Simulation summary

At the DFT-r2SCAN level, the (10-10) surface of YNi4GaAl2 (R-3m) (3.5 Å film) shows a surface energy of 1.85 J/m^2.
At the r2SCAN+SOC level, the (110) surface of Mg3Sc4Ru (P4/mmm) (11.4 Å film) (remark: doubtful: it includes the strain energy of another functional's geometry) shows a surface energy of 1.33 J/m^2.